Calculated properties

We ran HISS on Ga₂InBAs₄ [R3m, No. 160] (remark: doubtful) and found that its calculated lowest direct band-gap energy E_dir is 0.397 eV.
We ran r2SCAN on A15 trivanadium silicide (uniaxially strained by +0.8% along [111]) and found that its electronic density of states near the Fermi level (within about 0.2 eV) is 1.441 states/eV per atom, its E(ε) − E(0) is 0.325 meV/atom and its uniaxial stress (tension positive) is 1.278 GPa.
We ran HSE06 on HgSnSeTe [Pmc2₁, No. 26] and found that its calculated energy gap is 0.0 eV.
We ran PBEsol on FeMnPt3Ni4 [Imm2] and found that its volumetric mass density is 13.89 g/cm3, its average nearest-neighbor distance ⟨d_NN⟩ is 2.516 angstrom, its a-axis lattice constant is 3.654 angstrom, its lattice parameter b is 7.815 angstrom, its lattice parameter c is 7.794 angstrom and its mean interatomic distance between platinum and its 12 nearest neighbouring atoms is 2.624 angstrom.